Computed values

- LaZnO2 (P-1): DFT (r2SCAN) crystallographic density D_x 5.45 g/cm^3, formation energy with respect to competing phases 142 meV atom⁻¹, atomization energy per atom 5.34 eV atom⁻¹
- aluminum monoxycarbide (#33): hybrid DFT (HSE06) computed lowest direct bandgap 4.42 eV
- TlSbTe2 (R-3m): r2SCAN+rVV10 crystallographic density D_x 7.25 g/cm^3, atomization energy per atom 2.78 eV atom⁻¹; vs experimental value: density 7.26 g/cm³
- MgFeMoO₄ (#44): hybrid DFT (HSE06) computed bandgap 1.78 eV
- BaYGaO4 (Pnma), no spin: r2SCAN+U enthalpy of formation -3.10 eV atom⁻¹
- rock-salt lead polonide, (110) surface plane: r2SCAN+rVV10 surface energy γ 0.41 J/m2
- VSb2Se7 (P-1): r2SCAN+rVV10 enthalpy of formation -0.36 eV atom⁻¹
- Th₃Mo₂Os₅ (#2): DFT (r2SCAN) volume 19.1 Å³ per atom
- NiPd₂Zn (#139): DFT (r2SCAN) largest atomic magnetic moment 0.92 μ_B, saturation magnetic polarisation J_s 0.23 T, abs(P(E_F)) 75 %, energy of the lowest non-ferromagnetic order relative to the ferromagnetic state 13 meV per magnetic atom
- MgZnO2 (Pmc21): DFT (r2SCAN) bulk modulus 137 GPa
- Nb₃V₂Mn₇ (#160): DFT (r2SCAN) volume 14.0 Å³ per atom
- W₂Re₃C₅ (#187): DFT (r2SCAN) computed bandgap 0.00 eV
- Mn₂MoO₅ (#141): r2SCAN+U magnetic moment 0.00 μB/atom
- BiCd₂AuS₄ (#65): DFT (r2SCAN) magnetic moment 0.00 μB/atom
- Fe₂SBr₂ (#7): r2SCAN+rVV10 (remark: the magnetic order is undecided) largest atomic magnetic moment 3.38 μ_B, saturation magnetic polarisation J_s 0.00 T
- Ba₃Ni₂SeO₉ (#156): r2SCAN+U volume 13.3 Å³ per atom
- Pt₄CuSb₃ (#63): r2SCAN+rVV10 crystallographic density D_x 13.10 g/cm^3, formation energy with respect to competing phases 16 meV atom⁻¹, atomization energy per atom 4.98 eV atom⁻¹, DOS(E_F) 0.46 per eV per atom
- Ga₂AlAs₃ (#44), carriers: electrons: hybrid DFT (HSE06) smallest vertical energy difference, up to 5 eV, between the electron band and the next band near the conduction band edge in HSE06 1.05 eV
- MoBe6C4 (P3m1): a learned potential, on a structure that the potential relaxed and DFT didn't MLIP-relaxed volume (no DFT relaxation) 7.35 Å³ per atom, MLFF formation energy E_form of the MLFF-optimised structure without DFT re-optimisation -0.254 eV atom⁻¹, MLIP energy above competing phases (MLIP-relaxed structure, no DFT relaxation) 63 meV atom⁻¹
- Sc₂ZrTaN₅ (#2): DFT (r2SCAN) volume 12.7 Å³ per atom
- CuFeO(OH)2F (P1): r2SCAN+U+rVV10 (remark: the magnetic order is undecided) largest atomic magnetic moment 3.92 μ_B, saturation magnetic polarisation J_s 0.00 T, energy of the lowest non-ferromagnetic order relative to the ferromagnetic state -75 meV per magnetic atom
- ordered ZnSnAs₁.₅P₀.₅ (#17): r2SCAN+rVV10 volume 24.3 Å³ per atom
- NiZn₂Al (#6): DFT (r2SCAN) magnetic moment 0.00 μB/atom
- Y₂GaP₃ (#156): r2SCAN+rVV10 volume 21.9 Å³ per atom
- YCuS2 (Pnma), (011) surface: DFT (r2SCAN) (remark: perhaps lowered by a distortion) surface energy γ 0.56 J/m2
- In2RuO5 (P1): DFT (r2SCAN) enthalpy of formation -1.52 eV atom⁻¹
- CuFeSc₂O₆ (#73): r2SCAN+U crystallographic density D_x 4.58 g/cm^3, formation energy with respect to competing phases 55 meV atom⁻¹
- MnFeF6 (C2/c): r2SCAN+U bulk modulus 26 GPa
- CuBe₂O₃ (#131): r2SCAN+U computed bandgap 1.80 eV
- Zr₂Cr₄Si₅ (#72), double counting: fixed, kelvin: 600: PBEsol+DMFT at 600 K with a fixed double counting, paramagnetic paramagnetic DMFT band gap 0.0 eV, DMFT mass enhancement 1/Z 1.40, DMFT-calculated electronic heat capacity coefficient per f.u. 28.2 mJ/(mol K²), largest long-lived local moment of the paramagnet along a single axis from dynamical mean-field theory 0.50 μ_B, largest DMFT instantaneous on-site magnetic moment (z component) 2.09 μ_B
- CoVWN4 (Imm2): DFT (r2SCAN) crystallographic density D_x 7.74 g/cm^3, formation energy with respect to competing phases 127 meV atom⁻¹, atomization energy per atom 5.68 eV atom⁻¹
- Ni₈Pt (#164): DFT (r2SCAN) enthalpy of formation 0.04 eV atom⁻¹